Ba2 Hf1 Se4 [I4/mmm, No. 139], start: r²SCAN; GW (G0W0 from r2SCAN); calculated electronic band gap: 1.63 eV